Computed values

AlTaO4 [P-4m2]
functional: WC
remark: doubtful: it includes the strain energy of another functional's geometry
formation energy from the elements: -2.9 eV atom⁻¹

TaCrN2 [P-3m1]
functional: PW91
remark: doubtful: it includes the strain energy of another functional's geometry
formation energy from the elements: -0.9 eV atom⁻¹

CsGaRe2O6 [P4/mmm]
functional: MACE-MPA-0 (machine-learned potential)
formation energy from the elements: -1.4 eV atom⁻¹

BeY2P2S [P-6m2]
functional: r2SCAN
formation energy from the elements: -1.3 eV atom⁻¹

Ta2VC3 [C2/m], C2/m order
functional: LDA
remark: doubtful: it includes the strain energy of another functional's geometry
formation energy from the elements: -0.6 eV atom⁻¹

Sr2BiNbO6 [P4/mmm]
functional: PBE
formation energy from the elements: -2.2 eV atom⁻¹

ordered Sc0.5In0.5N [P3m1]
functional: PET-OMAD-S (machine-learned potential)
formation energy from the elements: -0.9 eV atom⁻¹

LaPb2TaO6 [R3], R3 order with 59% unlike pairs
functional: PBE
formation energy from the elements: -2.3 eV atom⁻¹

ordered InP0.8Sb0.1As0.1 [Pm]
functional: r2SCAN
remark: doubtful: it includes the strain energy of another functional's geometry
formation energy from the elements: -0.3 eV atom⁻¹

PbZn4Te5 [R3m]
functional: PBEsol
formation energy from the elements: -0.3 eV atom⁻¹

KLiSO [P3m1]
functional: revPBE
remark: doubtful: it includes the strain energy of another functional's geometry
formation energy from the elements: -0.9 eV atom⁻¹

Ba3SnNb2O9 [P-3m1]
functional: SevenNet-l3i5 (machine-learned potential)
formation energy from the elements: -2.6 eV atom⁻¹

BaTl2 [P63/mmc]
functional: MACE-MPA-0 (machine-learned potential)
formation energy from the elements: -0.4 eV atom⁻¹

Re2Ag [Cmmm]
functional: vdW-DF
remark: doubtful: it includes the strain energy of another functional's geometry
formation energy from the elements: 0.7 eV atom⁻¹

Ru3Sb [Pm-3m]
functional: SevenNet-l3i5 (machine-learned potential)
formation energy from the elements: 0.1 eV atom⁻¹

ReNBr [P-6m2]
functional: r2SCAN
remark: doubtful: it includes the strain energy of another functional's geometry
formation energy from the elements: 0.6 eV atom⁻¹

K2Co3ZrF12 [R-3m]
functional: PBE+U
formation energy from the elements: -3.0 eV atom⁻¹

BaMgF2I2 [Cm]
functional: r2SCAN
formation energy from the elements: -2.8 eV atom⁻¹

Re2AgZn [P4/mmm]
functional: r2SCAN
formation energy from the elements: 0.6 eV atom⁻¹

Zn2Cd3Sn3O8 [P4mm]
functional: PBE+D3(BJ)
formation energy from the elements: -1.0 eV atom⁻¹

Cu3PSb [Pmm2]
functional: PBE
formation energy from the elements: 0.2 eV atom⁻¹

LaAgSeTe [R3m]
functional: RPBE
remark: doubtful: it includes the strain energy of another functional's geometry
formation energy from the elements: -1.1 eV atom⁻¹

lithium trisulfide (Li2S3) [Cmc21]
functional: PBE
formation energy from the elements: -0.7 eV atom⁻¹

Ba3SmCrTe6 [R-3c]
functional: PBE
formation energy from the elements: -1.6 eV atom⁻¹